First-principles data

P-4m2 InAlP2 doped with 6.8×10^20 cm^-3 S on P sites (3.12% substitution), periodically doped ordered alloy, neutral impurities, r2SCAN cell parameters from before doping, excluding SOC; r2SCAN (remark: not checked against measurements); computed band gap of the pristine host: 1.919 eV